DFT results

Sc2PTe2, Cl_Te in a sheet, Cl doping level: 12.5%
functional: r2SCAN+SOC
work function: 5.67 eV

OsHBrCl5 (Cm)
functional: HSE06+D3
magnetic moment: 0.38 μB per atom